BaMnO₂Se (space group Cmcm, no. 63) | r2SCAN (remark: may be too low, without LO-TO splitting) | phonon cut-off frequency ν_max: 676 1/cm
Ag₅CuF₈ (space group R3m, no. 160) | r2SCAN (remark: has imaginary modes; may be too low, without LO-TO splitting) | phonon cut-off frequency ν_max: 487 1/cm
YbCdSn (space group P-62m) | r2SCAN (remark: may be too low, without LO-TO splitting) | phonon cut-off frequency ν_max: 158 1/cm
CaF2 (space group Fm-3m) | r2SCAN | phonon cut-off frequency ν_max: 476 1/cm | highest LO phonon frequency at Γ: 476 1/cm | ⟨ωph⟩: 259 1/cm | Debye temperature from the mean phonon frequency: 497 K | largest phonon band gap: 0 1/cm | ZPE: 48.2 meV/atom; vs experiment: zone-centre LO phonon 468 cm⁻¹, Debye temperature 470 K (fluorite)
Ag₆GeO₄(SeO₄) (space group I4₁/amd, no. 141) | r2SCAN (remark: may be too low, without LO-TO splitting) | phonon cut-off frequency ν_max: 858 1/cm
Ba₂MnO₄ (space group I4/mmm, no. 139) | r2SCAN+U | phonon cut-off frequency ν_max: 645 1/cm | highest LO phonon frequency at Γ: 563 1/cm | ⟨ωph⟩: 276 1/cm | Debye temperature from the mean phonon frequency: 530 K | largest phonon band gap: 0 1/cm | ZPE: 51.4 meV/atom
sigma-Ni₂P₂O₇ | r2SCAN+U | phonon cut-off frequency ν_max: 1252 1/cm | highest LO phonon frequency at Γ: 1252 1/cm | ⟨ωph⟩: 495 1/cm | Debye temperature from the mean phonon frequency: 949 K | largest phonon band gap: 196 1/cm | ZPE: 92.0 meV/atom
NiScON (space group P4/mmm, no. 123) | r2SCAN | phonon cut-off frequency ν_max: 682 1/cm | highest LO phonon frequency at Γ: 657 1/cm | ⟨ωph⟩: 338 1/cm | Debye temperature from the mean phonon frequency: 649 K | largest phonon band gap: 0 1/cm | ZPE: 62.9 meV/atom
CdSe (space group P6₃mc, no. 186) | r2SCAN+rVV10 | phonon cut-off frequency ν_max: 206 1/cm | highest LO phonon frequency at Γ: 206 1/cm | ⟨ωph⟩: 123 1/cm | Debye temperature from the mean phonon frequency: 237 K | largest phonon band gap: 28 1/cm | ZPE: 22.9 meV/atom; vs experiment: CdSe (wurtzite, P63mc): zone-centre LO phonon 209 cm⁻¹ (A1), Debye temperature 230 K (80 K)
L12 MgAg3 (space group Pm-3m) | r2SCAN | phonon cut-off frequency ν_max: 221 1/cm | ⟨ωph⟩: 126 1/cm | Debye temperature from the mean phonon frequency: 242 K | largest phonon band gap: 48 1/cm | ZPE: 23.5 meV/atom | cV(298 K): 0.276 J/g·K
cubic Laves phase YFe₂ | r2SCAN | phonon cut-off frequency ν_max: 207 1/cm | ⟨ωph⟩: 157 1/cm | Debye temperature from the mean phonon frequency: 300 K | largest phonon band gap: 0 1/cm | ZPE: 29.1 meV/atom | cV(298 K): 0.355 J/g·K; vs experiment: Debye temperature 350 K (crystalline, Debye fit to recoilless fraction and centre shift, Mössbauer spectroscopy)
Ga2Te3 (space group I41md) | r2SCAN+rVV10 | phonon cut-off frequency ν_max: 261 1/cm | highest LO phonon frequency at Γ: 261 1/cm | ⟨ωph⟩: 126 1/cm | Debye temperature from the mean phonon frequency: 241 K | largest phonon band gap: 13 1/cm | ZPE: 23.3 meV/atom; vs experiment: Ga2Te3 (zinc-blende, F-43m): Debye temperature 245 K (polycrystal, from elastic constants, sound velocities)
LuSBr (space group Pmmn) | r2SCAN+rVV10 | phonon cut-off frequency ν_max: 350 1/cm | highest LO phonon frequency at Γ: 348 1/cm | ⟨ωph⟩: 155 1/cm | Debye temperature from the mean phonon frequency: 297 K | largest phonon band gap: 6 1/cm | ZPE: 28.8 meV/atom
RbBiTe₂ (space group R3̄m, no. 166) | r2SCAN+rVV10 | phonon cut-off frequency ν_max: 144 1/cm | highest LO phonon frequency at Γ: 144 1/cm | ⟨ωph⟩: 78 1/cm | Debye temperature from the mean phonon frequency: 150 K | largest phonon band gap: 0 1/cm | ZPE: 14.6 meV/atom
Sr4Al6O12Se (space group I-43m) | r2SCAN | phonon cut-off frequency ν_max: 949 1/cm | ⟨ωph⟩: 400 1/cm | Debye temperature from the mean phonon frequency: 767 K | largest phonon band gap: 102 1/cm | ZPE: 74.4 meV/atom | cV(298 K): 0.528 J/g·K
Ca2BN2H (space group Pnma) | r2SCAN | phonon cut-off frequency ν_max: 1818 1/cm | ⟨ωph⟩: 512 1/cm | Debye temperature from the mean phonon frequency: 982 K | largest phonon band gap: 644 1/cm | ZPE: 95.2 meV/atom | cV(298 K): 0.820 J/g·K